Calculated properties

Fr2CaBr2Cl2 (I4/mmm) / r2SCAN+rVV10 / hole mass (in the ab plane): 2.6 m_e / hole mass (along c): 5.3 m_e